compound  functional  remark  reaction energy relative to isolated adsorbed species, without coadsorbate interactions [eV]
decomposition of surface-bound CH<sub>3</sub>CH to surface-bound CH<sub>3</sub> and CH on aluminum-terminated Ni<sub>2</sub>Al<sub>3</sub>(10-11)  optB88-vdW//rev-vdW-DF2  not checked against measurements  -1.04